Simulation summary

| crystal | system | method | remark | quadrupole coupling C_Q of ¹⁷O [MHz] |
|---|---|---|---|---|
| am-InGaZnO₄ | O atom (bonded to 2 Ga and 1 Zn; 3.54 Å from the defect) at an O vacancy (charge 0; the missing O was bonded to 1 In, 1 Ga and 2 Zn; nearest metals In at 1.7 Å, Zn at 1.9 Å, Zn at 2.1 Å, Ga at 2.6 Å and In at 3.3 Å) | LAK on r2SCAN geometries | such values missed their lab check; a learned potential made the glass | 3.00 |